Task: estimate the r2SCAN on HSE06 geometries result for the manganese–sulfur complex (Mn_Ga–S_N) in hexagonal gallium mononitride (charge +1, spin 2, about Cs symmetry, nucleus: Ga with 4 N at 1.93 to 1.96 Å, 2.95 Å from the atom with the most spin).
Answer: ⁶⁹Ga quadrupole coupling constant -7.12 MHz and ∫(ρ↑ − ρ↓) dV over the atom's Voronoi cell 0.007 electrons

Q: What does PBEsol on HSE06 geometries give for the chlorine–lithium complex (Cl_O–Li_Ga) in monoclinic gallium sesquioxide (charge +1, spin 1, on the Ga site with 4 O at a mean 1.84 Å and the O site with 3 Ga at a mean 1.91 Å, about Cs symmetry, nucleus: Ga with 4 O at 1.82 to 1.89 Å, 1.89 Å from the atom with the most spin, mean of 2 alike) (remark: the sign means little, as η is near 1)?
A: The ⁶⁹Ga quadrupole coupling constant is -21.2 MHz.

Task: estimate the DD-PBE0 on HSE06 geometries result for the gallium–hydrogen complex (Ga_Sn–H_i) in rutile tin(IV) oxide (charge +1, spin 1/2, about C1 symmetry, nucleus: Ga with 6 O at 1.88 to 2.25 Å, part of the defect, 2.25 Å from the atom with the most spin).
Answer: ⁶⁹Ga quadrupole coupling constant 21.1 MHz and ∫(ρ↑ − ρ↓) dV over the atom's Voronoi cell -0.005 electrons

Task: estimate the r2SCAN on HSE06 geometries result for the gallium–hafnium complex (Ga_Zr–Hf_Zr) in monoclinic zirconium(IV) oxide (charge 0, spin 1/2, about C1 symmetry, nucleus: Ga with 6 O at 1.91 to 2.17 Å, part of the defect, 2.17 Å from the atom with the most spin) (remark: a lower, rearranged state exists).
Answer: ⁶⁹Ga quadrupole coupling constant 22.6 MHz and ∫(ρ↑ − ρ↓) dV over the atom's Voronoi cell -0.007 electrons